Calculated properties

When the point defect Cr_Ga in alpha-gallium oxide (neutral, 3 unpaired electrons, 1e20 defects/cm³, averaged over directions) is calculated with PBEsol (partly with r²SCAN force constants) + T-matrix and Boltzmann transport (remark: the same calculation in r2SCAN missed its lab check; leaves out scattering by the defect's spin or reorientation), the phonon thermal conductivity degradation (T = 300 K) is 2.1 % and the defect contribution to the thermal resistivity at room temperature is 1.4 m K/kW.
When a freestanding AlN thin film with (110) surfaces and 10 cation layers derived from the Fm-3m rocksalt structure (2×2 cell, with 2 HF taken up on each face per 46 Å² cell) is calculated with r²SCAN+rVV10 (remark: not checked against measurements), the surface formation energy (mean of both faces, relative to the crystal and free HF at 0 K) is 0.82 J/m2, the total energy minus the energies of bulk wurtzite (B4, P63mc) and isolated HF at 0 K is 407.1 meV per cation, the energy of the parent crystal relative to bulk wurtzite (P63mc) is 289.1 meV per cation and the adsorption energy per HF relative to the bare film (negative if favorable) is -4.291 eV.
We ran transition-state theory with Eckart tunneling on PBE0-D3(BJ)//ωB97X-D3(BJ) on Ga(C2H5)3 + CH3SH → Ga(C2H5)2(CH3S) + C2H6 (gas-phase protonolysis) (remark: the same calculation in ωB97M-V missed its lab check on rates) and found that its log10 of the high-pressure-limit rate constant (cm³ molecule⁻¹ s⁻¹) at 100 °C is -17.7, its log10 of the high-pressure-limit rate constant (cm³ molecule⁻¹ s⁻¹) at 200 °C is -17.1, its log10 of the high-pressure-limit rate constant (cm³ molecule⁻¹ s⁻¹) at 300 °C is -16.7 and its log10 of the high-pressure-limit rate constant (cm³ molecule⁻¹ s⁻¹) at 400 °C is -16.4.
When the point defect W_i in monoclinic hafnium oxide (P2_1/c) (net spin 1 μB at charge +1 and 0 μB at charge 0) is calculated with HSE06 + one-dimensional multiphonon theory (remark: the spin is unsure; other routes probably dominate; such values missed their lab check badly, and real capture can be far faster), the direct multiphonon-emission cross section for conduction-band electron capture at room temperature, q = +1 is 6e-15 cm², the direct multiphonon-emission cross section for conduction-band electron capture at 150 K, q = +1 is 8e-15 cm², the direct multiphonon-emission cross section for conduction-band electron capture at 450 K, q = +1 is 5.5e-15 cm², the electron capture coefficient C_n at room temperature by direct multiphonon capture, initial charge state +1 is 5.6e-08 cm³/s and the local Arrhenius activation energy of the electron-capture cross-section σ_n at about 300 K, trap charge +1 before capture is -0.01 eV.
When the reaction CO* → C* + O* on Rh(211) precovered with 5.6 C per nm² (1.07 nm² cell) is calculated with RPBE//rev-vdW-DF2 (remark: not checked against measurements; the surface itself rearranges; the layer has a lower arrangement that the search missed), the reaction energy at infinite separation of the adsorbed species is 1.69 eV.
We ran optB88-vdW//rev-vdW-DF2 on the reaction Co(iPr-amd)2(g) → Co(s) + 3/2 HiPr-amd(g) + 1/2 CH3CH(CH3)NCCH2(g) + 1/2 CH3CN(g) + 1/4 C2H4(g) (HiPr-amd: N,N'-diisopropylacetamidine, iPr-amd: N,N'-diisopropylacetamidinate) (remark: this method missed its lab check, putting depositions too far uphill) and found that its electronic reaction energy ΔE_r is 0.33 eV, its free energy of reaction, ΔG_r, at 200 °C and a partial pressure of 1 bar for each gas is -1.38 eV, its free energy of reaction, ΔG_r, at 300 °C and a partial pressure of 1 bar for each gas is -1.70 eV and its free energy of reaction, ΔG_r, at 400 °C and a partial pressure of 1 bar for each gas is -2.03 eV.
We ran PBE0-D3(BJ) on the gas-phase reaction Al(CH3)I2 → AlI + CH3I (remark: the same calculation in ωB97M-V missed its lab check on main-group barriers) and found that its activation entropy at 298 K and 1 bar (one step) is 4 J/(mol K).
We ran r²SCAN molecular dynamics on the recoil ejection of AlBr from the surface of initially clean Al(111) with 4.8 Br atoms added per nm² (kick along the outward normal to the group AlBr as a whole with ligands that it shared with its neighbours, which has 7 Al-Al and 1 Br-Al bonds to the surface and whose Al lies 3.38 Å below the highest atom, 0.83 nm² cell at 0 K, one trajectory after a recoil of 3.276 eV) and found that its largest force drawing AlBr back toward the surface is 1.18 eV/Å, its distance risen by the AlBr when the restoring force peaks is 0.640 Å, its polar emission angle of AlBr on clearing the surface is 19 °, its E_∥ of AlBr as it clears the surface is 0.02 eV, its ro-vibrational KE of AlBr upon detachment from the surface is 0.02 eV and its total kinetic energy of the slab atoms at the moment the AlBr comes clear is 0.29 eV.
We ran rev-vdW-DF2//r²SCAN+rVV10 on the ligand transfer F* + SiHCl(CH3)2 → Cl* + SiHF(CH3)2, which hands Cl to a top Ga atom (originally bonded to 3 N and 3 F) on 3/4-ML F-covered GaN(0001) (ML = one F per top Ga) (1.40 nm² cell) (remark: r2SCAN+rVV10 missed its lab check on barriers; a barrierless path may exist; a higher saddle may lie on the way; the polar slab has an unscreened field) and found that its E_a from the adsorbed state is 0.49 eV, its transition state energy with respect to the separated reactants is -0.70 eV and its reverse barrier height referenced to the adsorbed products is 0.90 eV.
When P_Ga at the As core of the 30° Shockley partial dislocation in gallium arsenide (F-43m) (Burgers vector 1/6⟨112⟩, line along ⟨110⟩, glide plane (111), core structure: glide set, with its core atoms paired along the line, one defect per 16.0 Å of line) is calculated with DFT (r2SCAN) (remark: this method missed its lab check in Si), the segregation energy from the bulk (charge state +2) to the dislocation core (charge state 0), Fermi level at mid-gap, sign chosen so that positive means attraction is 0.87 eV, the E_b to the dislocation (q = +2, E_b > 0 attractive) is 0.10 eV, the E_b to the dislocation (q = +1, E_b > 0 attractive) is 0.34 eV and the E_b to the dislocation (q = 0, E_b > 0 attractive) is 1.10 eV.
We ran r²SCAN+rVV10 on a surface Zr atom (bonded to 6 O, and to I of the adsorbate; 1.5 Å below the adsorbate-free surface's top heavy atom; one of 2 alike) beside intact adsorbed HfI4 on hydroxylated monoclinic ZrO2(-111), with 4.5 bridging OH per nm² (coverage 0.75 per nm²) (remark: a bond of the surface opens) and found that its minimum bond distance r_min(Zr–O) is 2.03 Å, its d_max(Zr–O) is 2.31 Å and its Zr(surface)-I(adsorbate) bond distance is 3.36 Å.
When gaseous Mo(acac)3 (name: tris(acetylacetonato)molybdenum) is calculated with binary-encounter-Bethe (BEB) theory on G0W0 levels//ωB97X-D3(BJ) (remark: not checked against measurements), the total cross section for ionization by electron impact at 50 eV is 52.1 Å², the total cross section for ionization by electron impact at 70 eV is 55.6 Å², the total cross section for ionization by electron impact at 100 eV is 54.7 Å², the total cross section for ionization by electron impact at 200 eV is 44.2 Å², the total cross section for ionization by electron impact at 500 eV is 26.3 Å² and the total cross section for ionization by electron impact at 1000 eV is 16.1 Å².
We ran RPBE//r²SCAN+rVV10 on the reaction HCl(g) → HCl(surface, split or whole) on HCl-adsorbed anatase TiO2(001) (10.9 HCl/nm², initially bare) (1.28 nm² cell) (remark: not checked against measurements; a rebuilt layer, which a real surface needn't reach; the starting surface has a lower form) and found that its cumulative average reaction energy up to this coverage, starting from zero is -0.48 eV and its coverage-averaged reaction energy, 7.0 nm⁻² → this coverage is -0.19 eV.
When H-covered Mo(100) at a coverage of 2.5 H atoms/nm², starting from the clean surface (0.79 nm² cell) is calculated with RPBE//r²SCAN+rVV10 (remark: r2SCAN+rVV10 missed its lab check on level shifts; r2SCAN+rVV10's magnetism here may be an artefact), the work function is 4.19 eV and the work function change upon surface modification is 0.29 eV.
When a near-interface Si dangling bond with one Si–Si and two Si–O back bonds in a stack of SiO2 on Si0.75Ge0.25(110) coherently strained to Si (1.4 Å into the amorphous SiO2 from interface 1, total charge 0, reaction: Si-F + H2O → Si-OH + HF) is calculated with hybrid DFT (HSE06) (remark: one path at one site in one model; an end point may not be fully relaxed; the path dips below its start; the reactants have a lower arrangement; not checked against measurements), the initial-state energy relative to the isolated neutral passivated site and gas-phase H2O is 0.79 eV.
We ran collision-limit rate theory on PBE0-D3(BJ)//ωB97X-D3(BJ) on gas-phase ligand exchange between ScBr3 and Al(C2H5)3 to form Sc(C2H5)Br2 and Al(C2H5)2Br (remark: not checked against measurements; no saddle was found, and the real rate may be far lower; the pair may be trapped as a complex) and found that its decadic logarithm of an upper limit on the reaction rate constant in cm³ per molecule per second at 100 °C in the high-pressure limit is -11.3, its decadic logarithm of an upper limit on the reaction rate constant in cm³ per molecule per second at 200 °C in the high-pressure limit is -10.7, its decadic logarithm of an upper limit on the reaction rate constant in cm³ per molecule per second at 300 °C in the high-pressure limit is -10.3 and its decadic logarithm of an upper limit on the reaction rate constant in cm³ per molecule per second at 400 °C in the high-pressure limit is -10.1.
We ran DD-PBE0 on HSE06 geometries on Au_Si-Bi_Si in diamond cubic silicon (charge +1, spin 3/2, about C3v symmetry, nucleus: Si with 3 Si at 2.34 Å and 1 Bi at 2.62 Å, 4.41 Å from the atom with the most spin, mean of 3 alike) (remark: the ground state is unsure; the isotropic part lacks core polarization) and found that its isotropic ²⁹Si hyperfine parameter A_iso is -1.38 MHz and its anisotropic ²⁹Si hyperfine constant b (A∥ = a + 2b) is -2.37 MHz.
When a Zn atom (bonded to 4 O; 3.69 Å from the defect) at interstitial H (charge -1; as H on metal; nearest metals Zn at 1.6 Å, Zn at 1.7 Å, Zn at 2.4 Å, Zn at 2.4 Å and Zn at 3.0 Å) in amorphous Ga-Zn-O with Ga:Zn = 1:5 is calculated with LAK on r²SCAN geometries (remark: such values missed their lab check; a learned potential made the glass; usually not the lowest form at this charge; the sign means little, as η is near 1), the ⁶⁷Zn quadrupolar coupling constant C_Q is 17.5 MHz.
When zinc-blende-type BeO alloyed with Mg at a cation fraction of 25% (stress-free, one quasi-random Be36Mg12O48 cell) is calculated with r²SCAN+rVV10 (remark: not checked against measurements), the lattice constant a is 3.985 Å.
We ran DFT (r2SCAN) on a Ga atom (bonded to 5 O; 2.56 Å from the defect) at interstitial H (charge -1; as a hydroxyl; nearest metals Ga at 2.3 Å, Ga at 2.5 Å, Ga at 2.6 Å, Zn at 2.7 Å and Ga at 2.9 Å) in amorphous Ga-Zn-O with Ga:Zn = 5:1 (remark: such values missed their lab check; a learned potential made the glass; metals trap two of the electrons) and found that its ⁷¹Ga C_Q is -13.3 MHz and its quadrupole asymmetry parameter η is 0.53.
We ran RPBE + harmonic transition-state theory on rescaled r²SCAN geometries and vibrations on B migration by the interstitial mechanism in Ta (P42/mnm) (in the slowest direction, along [001]) (remark: the same calculation in r2SCAN missed its lab check on diffusivities) and found that its log10 diffusivity (m²/s, T = 100 °C) is -19.7, its log10 diffusivity (m²/s, T = 400 °C) is -13.7, its log10 diffusivity (m²/s, T = 800 °C) is -10.9, its Arrhenius activation energy E_a of diffusion at 400 °C is 1.00 eV and its log10 of the diffusion pre-exponential factor D_0 (m²/s) at 400 °C is -6.2.
We ran rev-vdW-DF2//r²SCAN+rVV10 on the reaction Sn* + 4 F* + 3 CF3COOH(g) → Sn vacancy + SnF(CF3COO)3(g) + 3 HF(g) at a top Sn atom (originally bonded to 6 F) on (001) surface of SnF4 (1.65 nm² cell) (remark: r2SCAN+rVV10 missed its lab check on which materials etch) and found that its net reaction energy per atom removed is 3.05 eV.
When the point defect Pt_i in HZO (P2_1) (an ordered alloy) is calculated with r²SCAN with HSE06 band edges (remark: a lower state may be missing), the ZPL (e⁻ capture at q = +1) is 3.07 eV, the Franck–Condon relaxation energy on electron trapping by the +1 charge state is 1.61 eV, the mean energy of the phonons coupled to electron capture by a center of charge +1 is 48 meV, the classical ΔE_b for nonradiative electron capture at charge +1 is 0.33 eV and the emission linewidth at room temperature for electron capture by the +1 charge state is 0.77 eV.
We ran PBEsol on HSE06 geometries on the point defect Pt_Ga in zincblende gallium phosphide (charge -2, spin 1/2, about Cs symmetry, nucleus: P with 4 Ga at 2.35 to 2.38 Å, 5.88 Å from the atom with the most spin) (remark: the isotropic part lacks core polarization; in a test radical the isotropic part was over 25% off the all-electron value) and found that its ³¹P isotropic hyperfine interaction a_iso is 38.8 MHz and its ³¹P anisotropic hyperfine coupling constant b (A∥ = a + 2b) is 3.84 MHz.
We ran DFT (LDA) on Ca/Zr co-substituted wurtzite GaN with cation-site fractions of 16.7% Ca and 16.7% Zr ((0001) film at -2% biaxial strain, one quasi-random Ga32Ca8Zr8N48 cell, single domain) (remark: not checked against measurements) and found that its piezoelectric stress constant e33 is 0.99 C/m², its piezoelectric stress constant e31 is -0.76 C/m², its piezoelectric stress constant e15 is -0.49 C/m² and its e31,f is -1.23 C/m².
When the band of the Si-O stretch of O bonded to Hf and Si (mixed with the antisymmetric Hf-O stretch of O bonded to Hf and Si; the lower in wavenumber of 2 such; one mode per cell) at the reacting site after the step Hf-O-H* + SiMe3(NMe2) → Hf-O-SiMe3* + HNMe2 (earlier: HfCl4 binds at O-H and loses Cl as HCl, then H2O replaces the grafted group's Cl with OH, releasing HCl (three times)) on α-cristobalite SiO2(101) with 4.9 single silanols per nm² (1.6 nm² cell) is calculated with r²SCAN+rVV10 (remark: the product may have lower forms), the bond length averaged over the stretching bonds is 1.653 Å, the k_∥ (Cartesian, interatomic, along the bond) is 21.1 eV/Å² and the weight of the assigned motion in the band is 63 %.
When gas-phase ligand exchange between TaF5 and BBr3 to form TaBrF4 and BBr2F is calculated with ωB97M-V//ωB97X-D3(BJ) (remark: not checked against measurements), the Δ_rH(298 K) is -35.6 kJ/mol, the reaction Gibbs energy Δ_rG at 100 °C and 1 bar is -41.7 kJ/mol, the reaction Gibbs energy Δ_rG at 200 °C and 1 bar is -43.1 kJ/mol, the reaction Gibbs energy Δ_rG at 300 °C and 1 bar is -44.5 kJ/mol and the reaction Gibbs energy Δ_rG at 400 °C and 1 bar is -45.9 kJ/mol.
When an intermediate of the gas-phase ligand exchange W(CH3)6 + AlH3 → WH(CH3)5 + AlH2(CH3) (singlet, with both the old and the new bonds) is calculated with r²SCAN-D4//ωB97X-D3(BJ) (remark: not checked against measurements), the enthalpy minus the summed enthalpies of the isolated reactants, all at 298 K is -111.6 kJ/mol.
When aqueous-phase scission of the silicon–oxygen bond in Si(OH)3-OSi(OH)3 (a molecular model for SiO2) by HF (6 further explicit waters, etchant at 1 mol/L, associative path) is calculated with PBE0-D3(BJ)/SMD//B3LYP-D4 (remark: this method missed its lab check), the G_rel of the reactant complex (RC) at 25 °C, with the infinitely separated reactants set to zero is 0.3 kJ/mol, the first transition-state free energy referenced to the reactants at infinite separation (silicon–fluorine bond formation, 25 °C) is 42.7 kJ/mol, the Gibbs free energy of the first intermediate (adduct) relative to the separated reactants at 25 °C is 25.2 kJ/mol, the relative Gibbs energy of TS2 (hydrogen transfer, 25 °C, separated reactants as zero) is 31.4 kJ/mol, the Gibbs free energy of the second intermediate (adduct) relative to the separated reactants at 25 °C is 32.9 kJ/mol and the ΔG(TS3, Si–O cleavage) vs. separated reactants at 25 °C is 37.1 kJ/mol.
We ran LAK on r²SCAN geometries on the O atom (of those within 4 Å) whose 1s level changes most at interstitial H (charge -1) in amorphous 1:1:2 indium-gallium-zinc oxide (remark: such values missed their lab check; a learned potential made the glass; some sites include a lasting rearrangement of the glass; most sites probably have a lower form) and found that its mean magnitude of the ¹⁷O quadrupolar coupling constant C_Q over the 3 sites coordinated by 1 In and 2 Ga is 4.60 MHz and its average of abs(C_Q) for oxygen-17 over the 5 sites where it is bound to 1 In, 1 Ga and 1 Zn is 4.48 MHz.
When the point defect Au_i in rhombohedral aluminum fluoride is calculated with G0W0@r²SCAN + r²SCAN relaxation energies (remark: a lower state may be missing; spin-orbit coupling matters here, and is left out; less sure for a partly filled d or f shell; a charge may not be stable; the host's gap may be too narrow; not converged with the cell's size; not checked against measurements), the (0/+1) thermodynamic transition level above the valence band edge is 9.08 eV.
We ran DLPNO-CCSD(T)/CBS//B3LYP-D4 plus ωB97M-V/SMD solvation on the aqueous cleavage of the Si-O bond of Si(OH)F2-OSiH3 (a cluster model of SiO2) by H3PO4 (no further explicit waters, etchant at 1 mol/L, associative path) (remark: this method missed its lab check) and found that its G(product complex) − G(separated reactants) at 25 °C is 38.3 kJ/mol.